When a (100) slab of MgMo3S4 (P-1, triclinic) (Mg-terminated, with S beneath) is calculated with r2SCAN, the directionally averaged tensile surface stress is -1.7 N/m.